We ran PBEsol on Ga2AlInAs3Sb (No. 25) (-3% isotropic strain within the (010) plane) and found that its cell length a is 4.018 Å, its cell parameter along the b axis is 8.531 Å, its c-axis length is 5.702 Å, its D_calc is 5.334 g/cc, its mean nearest-neighbour distance is 2.484 Å and its minimum first-shell distance around Al is 2.439 Å. We ran HSE06+D3(BJ)-ATM on Zr2N2O (P21/m) (started as P21/m) and found that its theoretical minimum direct band gap is 2.528 eV. We ran LAK on SrPbF4 (P4/nmm) (on the lattice of BaPbF4) and found that its electron effective mass m* is 0.68 m₀. We ran PBEsol on PdAs2O6 (No. 162) and found that its formation enthalpy is -0.87 eV/atom. We ran GFN1-xTB (tight binding) on 1T-TiS2 (No. 164) (+1% isotropic strain within the (0001) plane) (remark: doubtful: it relaxed to a cell whose proportions differ from the given one's by over 8%; without LO-TO splitting) and found that its highest-frequency Γ mode without LO–TO splitting is 309 1/cm. We ran PBE on SrMnCO2 (No. 47) (remark: doubtful: it includes the strain energy of another functional's geometry) and found that its formation enthalpy is -0.99 eV/atom. We ran PBEsol on perovskite BaSnO3 (+1.5% uniaxial strain parallel to [110]) and found that its ΔE vs. the undeformed cell is 2.254 meV atom⁻¹ and its tension-positive uniaxial stress is 3.526 GPa. When Fe2PtNi9 (No. 65) (+0.8% uniaxial strain parallel to [100]) is calculated with PBEsol, the longest Pt–X distance (X = first-shell neighbor) is 2.555 Å and the average lateral strain is -0.241 %.